Calculated properties

wurtzite-structure MgO with 2 of its Mg atoms replaced by Zn, 16 formula units per cell, one quasi-random cell, stress-free | r2SCAN+rVV10 (remark: not checked against measurements; the wurtzite cell's phonons weren't tested) | ΔE relative to the rocksalt (B1) structure 133.1 meV per formula unit